First-principles data

With DFT-PBEsol, we obtain for the (101) surface of La$_2$PdGa$_{10}$ [#139] (12.9 Å thin film) a work function of 4.16 eV.

Calculations on Se-site As (next to 1 Rh and 2 Sb) in a sheet of RhSbSe$_4$ (site fraction 1/24) with DFT (r2SCAN) yield a work function of 5.80 eV.

With r²SCAN+D3(BJ), we obtain for Al substituting for Sb (3-fold site) in Sb2AsS2 [C2/m] (1 in 12) a theoretical widest gap near the Fermi level of 0.469 eV and a theoretical gap between filled and empty levels of 0.469 eV.

With hybrid DFT (HSE06), we obtain for barium chromate(VI) [#141] a lattice constant a of 7.888 Å, a lattice constant c of 6.828 Å, a density of 3.961 g/cm³, a mean distance to the nearest neighbour of 1.817 Å and a shortest distance between two atoms of 1.633 Å. When BaCrO4 (Pnma) is measured, the density is 4.5 g/cm³ (288 K, printed as specific gravity).

With TASK, we obtain for P-site S (site 4 of 8) in thallium pentaphosphide [#26] (site fraction 1/20) a theoretical widest gap near the Fermi level of 1.616 eV and a theoretical gap between filled and empty levels of 0.000 eV.

Calculations on the (001) surface of Ga$_2$GeO$_5$ [#63] (14.4 Å thin film) with DFT (r2SCAN) yield a theoretical smallest direct gap of 3.226 eV.

Calculations on the (11-20) surface of InAu2Sb [P-6m2] (6.5 Å film) with hybrid DFT (HSE06) (remark: doubtful) yield a density of states within about 0.2 eV of the Fermi level of 0.333 states/eV per atom.

With hybrid DFT (HSE06), we obtain for Mg-site Au in MgAl$_2$GeO$_6$ [#15] (site fraction 1/4) a theoretical widest gap near the Fermi level of 2.262 eV, a theoretical gap between filled and empty levels of 1.980 eV, a net spin moment of the cell of 1 μB and a largest spin moment on one atom of 0.524 μB.

With DFT-PBEsol, we obtain for Sn substituting for As (4-fold site) in Ba3PAs [Cmmm] (1 in 6) (remark: doubtful: it relaxed to a cell whose proportions differ from the given one's by over 8%) a net spin moment of the cell of 0.753 μB and a largest spin moment on one atom of 0.307 μB.

Calculations on Nb-site Au in Ba$_3$SrNb$_2$O$_9$ [#164] (site fraction 1/4) with evGW@r²SCAN yield a theoretical widest gap near the Fermi level of 4.609 eV and a theoretical gap between filled and empty levels of 4.609 eV.

Calculations on VHg$_2$Ga [#123] with DFT (r2SCAN) yield a bulk modulus of 110 GPa.

Calculations on Sb$_4$SiSe$_2$S$_6$ [#160] with hybrid DFT (HSE06) yield a volume of 26.7 Å³ per atom.

With DFT (r2SCAN), we obtain for VW$_3$Cr$_4$ [#123] a formation energy of 0.11 eV per atom.

Calculations on the (010) surface of BaCa$_2$Au$_2$ [#36] (14.6 Å thin film) with DFT (r2SCAN) (remark: doubtful) yield a density of states within about 0.2 eV of the Fermi level of 0.727 states/eV per atom.

Calculations on La$_2$Ir$_3$PtSn$_4$ [#115] with MS-PBEl yield a density of states within about 0.4 eV of the Fermi level of 0.635 states/eV per atom.

With PET-OMAD-S (machine-learned potential), we obtain for the (110) surface of Ca$_2$Zn$_3$Ge [#26] (3.8 Å thin film) a surface energy of 1.10 J/m².